{"formula": "Hf6ZrTiN2", "sg": "#225", "xc": "r²SCAN", "vt (polycrystal) [km s⁻¹]": 2.728, "Debye temperature derived from elastic moduli [K]": 344.9}
{"formula": "Mn3CoFe6Ni6", "sg": "#107", "xc": "MACE-MPA-0 (machine-learned potential)", "vt (polycrystal) [km s⁻¹]": 2.996, "Debye temperature derived from elastic moduli [K]": 439.5}